First-principles data

According to r2SCAN+rVV10, a (101) slab of ZnGeSb2 (space group Pmma) has a surface energy σ of 0.68 J/m^2. According to r2SCAN meta-GGA, Cu2ZnAs2S3 (space group Amm2) has a theoretical density of 4.69 g/cm3, an energy relative to the most stable decomposition products of 96 meV atom⁻¹, a crystal binding energy relative to isolated atoms of 3.31 eV/atom and a density of states at the Fermi energy of 0.23 per eV per atom. At the r2SCAN meta-GGA level, GaNbO2 (gallium niobium oxide) (space group P-1) shows an atomic volume of 14.6 A^3/atom. According to r2SCAN meta-GGA, GeN (space group Pnnm) has an enthalpy of formation of -0.04 eV/atom. According to r2SCAN meta-GGA, BiMnSiO5 (space group C2/c) has a largest altermagnetic band splitting of 0.33 eV, an avg. altermagnetic splitting ΔE_avg of 0.065 eV and an energy by which the lowest altermagnetic ordering is favored over its best non-AM competitor of 0.5 meV per magnetic atom. At the r2SCAN+U level, KRu3Mo2O14 (space group R-3m) (remark: the magnetic order is undecided) shows a maximum on-site magnetic moment of 1.02 μB, a saturation magnetization of 0.06 T, an absolute spin polarisation at the Fermi level of 18 % and an energetic preference for ferromagnetism over the lowest-lying alternative ordering of -102 meV per magnetic atom. At the r2SCAN+rVV10 level, MgAuAs (magnesium gold arsenide) (space group Pnma) shows an atomic volume of 19.0 A^3/atom. At the r2SCAN+rVV10 level, Pb2ZrO5 (lead zirconium oxide) (space group P2_1/c) shows an enthalpy of formation of -2.11 eV/atom. At the r2SCAN meta-GGA level, Fe3GaC (space group R-3m) shows a maximum on-site magnetic moment of 2.29 μB, a saturation magnetization of 0.00 T, an absolute spin polarisation at the Fermi level of 0.00 % and an energetic preference for ferromagnetism over the lowest-lying alternative ordering of -117 meV per magnetic atom. According to r2SCAN meta-GGA, a (011) slab of Na2Se2O7 (space group C2/c) (remark: perhaps lowered by a distortion) has a surface energy σ of 0.20 J/m^2. At the r2SCAN meta-GGA level, ZrGe7 (zirconium germanide) (space group Pmma) shows an enthalpy of formation of -0.19 eV/atom. According to r2SCAN meta-GGA, BaGeO2 (space group P-1) has a theoretical density of 5.46 g/cm3, an energy relative to the most stable decomposition products of 87 meV atom⁻¹, a crystal binding energy relative to isolated atoms of 5.19 eV/atom and a density of states at the Fermi energy of 0.03 per eV per atom. At the r2SCAN meta-GGA level, Chevrel-phase TbMo6S8 shows an elastic shear modulus of 48 GPa and an E-modulus of 124 GPa. According to r2SCANh, Zn3Mn5O8 (zinc manganese oxide) (space group I-43m) has a magnetic moment per atom of 0.00 μB/atom. At the r2SCAN meta-GGA level, LiBe4BN4 (space group R-3m) shows an incompressibility of 151 GPa. According to r2SCAN meta-GGA, Al12W5O33 (space group C2/m) has a theoretical density of 6.01 g/cm3, an energy relative to the most stable decomposition products of 56 meV atom⁻¹ and a crystal binding energy relative to isolated atoms of 6.38 eV/atom. According to r2SCAN meta-GGA, Sr3Tm2Si5 (strontium thulium silicide) (space group P2_1/m) has a theoretical density of 5.05 g/cm3, an energy relative to the most stable decomposition products of 79 meV atom⁻¹ and a density of states at the Fermi energy of 0.43 per eV per atom. At the r2SCAN meta-GGA level, RuNb2O5 (ruthenium niobium oxide) (space group P2_1/m) shows a theoretical density of 5.43 g/cm3, a crystal binding energy relative to isolated atoms of 6.59 eV/atom and a density of states at the Fermi energy of 0.184 per eV per atom. At the r2SCAN meta-GGA level, Mo2Mn3Si (molybdenum manganese silicide) (space group P6_3/mmc) shows a magnetic moment per atom of 0.00 μB/atom. According to r2SCAN meta-GGA, intermetallic MgAu3Al5 (space group Imm2) (temperature: 1250, phases: both) (remark: with its light atoms made heavier) has an atom-averaged self-diffusivity in the molten state at 1250 K from first-principles molecular dynamics of 3.3 10⁻⁵ cm²/s. At the PBEsol+DMFT at 600 K with a fixed double counting, paramagnetic level, ErCrCoSi2 (space group P4/mmm) (remark: 4f levels left out; 4f moments left out) shows a DMFT bandgap E_g in the PM phase of 0.0 eV, a correlation-induced mass enhancement calculated with DMFT of 3.02, a Sommerfeld coefficient γ per formula unit from DMFT of 44.1 mJ/(mol K²), an equal-time local moment from DMFT of 2.7 μB and a long-time μ_loc (DMFT) of 1.87 μB. At the r2SCAN+rVV10 level, CoSc2VN4 (cobalt scandium vanadium nitride) (space group P2_1/c) shows an enthalpy of formation of -1.41 eV/atom. According to r2SCAN+rVV10, NiHf2GeTe5 (space group R-3m) has an enthalpy of formation of -0.70 eV/atom. According to r2SCAN meta-GGA, TiRu2O6 (titanium ruthenium oxide) (space group C2/m) has a maximum on-site magnetic moment of 0.72 μB, a saturation magnetization of 0.00 T, an absolute spin polarisation at the Fermi level of 0.00 % and an energetic preference for ferromagnetism over the lowest-lying alternative ordering of -19 meV per magnetic atom. At the r2SCAN+rVV10 level, Mg3SiPN5 (space group P2_1) shows a calculated smallest direct band-gap energy E_g,dir of 4.68 eV. At the r2SCAN meta-GGA level, the (0001) surface of Sr4Tc5O15 (space group R-3m) shows a surface energy σ of 1.41 J/m^2. At the r2SCAN meta-GGA level, a (100) slab of Zn2Co3ReAsS7 (space group P-43m) (spin-unpolarized) shows an electron work function of 5.00 eV. According to r2SCAN+rVV10, Zn2Sb2S5 (space group Pc) has a theoretical density of 4.29 g/cm3, an energy relative to the most stable decomposition products of 45 meV atom⁻¹ and a crystal binding energy relative to isolated atoms of 3.27 eV/atom. At the r2SCAN meta-GGA level, Li5CaF7 (lithium calcium fluoride) (space group Cmcm) shows an incompressibility of 73 GPa. According to r2SCAN, by a search for non-collinear orders, intermetallic MnAl3 (space group Pm-3m) has a total magnetic moment allowing for noncollinear order of 2.08 μB per formula unit. According to PBEsol+DMFT at 600 K, paramagnetic, V2SiO4 (space group Pnma) has a largest single-axis instantaneous local moment from dynamical mean-field theory of 3.02 μB, a largest long-lived local moment along one axis in paramagnetic DMFT of 2.95 μB and a DMFT band gap in the paramagnetic phase of 2.9 eV. According to r2SCAN+rVV10, Bi2MoO5 (bismuth molybdenum oxide) (space group Pca2_1) has a theoretical density of 8.40 g/cm3, an energy relative to the most stable decomposition products of 70 meV atom⁻¹, a crystal binding energy relative to isolated atoms of 4.82 eV/atom and a density of states at the Fermi energy of 0.14 per eV per atom.